tetragonal SiGa [I-4m2, no. 119] / PET-OMat-S (machine-learned potential) / formation enthalpy 0.26 eV atom⁻¹